First-principles data

Compound & Symmetry & Method & Elongation of the Wulff shape & Wulff shape flatness & Area fraction of the dominant facet family in the Wulff shape [%] & ⟨γ⟩_Wulff [J/m²] & Formation energy of a 5 nm nanoparticle [eV atom⁻¹] & Sphericity of the Wulff shape \\
\hline
InAlSb2 & P-4m2 & r²SCAN+rVV10 & 1.01 & 1 & 58 & 0.662 & -0.045 & 0.94 \\